Simulation summary

At the r²SCAN level, a Si dangling bond bonded to two Si atoms and one Ge atom near the SiO₂/strained Si₀.₇₅Ge₀.₂₅(110) interface, Si₀.₇₅Ge₀.₂₅ at the in-plane lattice constant of Si (0.8 Å into the Si0.75Ge0.25 from interface 2, total charge 0, reaction: Si• + H2 → Si-H + H) (remark: one path at one site in one model; the same calculation in HSE06 missed its lab check) shows a reaction energy from isolated reactants to isolated products of 1.33 eV.